{"formula": "ruthenium(III) bromide", "sg": "P6_3/mcm", "case": "neutral missing Ru atom, 24-atom supercell, Ru-rich conditions", "xc": "GGA-PBE", "remark": "doubtful: it includes the strain energy of another functional's geometry", "formation enthalpy [eV]": 1.09}
{"formula": "ScGaAl2O6", "sg": "R3", "case": "neutral Al interstitial, 40-atom supercell, elemental reference states", "xc": "r²SCAN", "remark": "doubtful: it includes the strain energy of another functional's geometry", "formation enthalpy [eV]": 4.04}
{"formula": "O3-type sodium chromium disulfide", "case": "neutral missing Cr atom, 28-atom supercell, elemental reference states", "xc": "PET-OMat-S (machine-learned potential)", "formation enthalpy [eV]": 3.78}
{"formula": "aluminum nitride", "case": "neutral missing Al atom, 36-atom supercell, N-rich conditions", "xc": "DFT-LDA", "formation enthalpy [eV]": 6.72}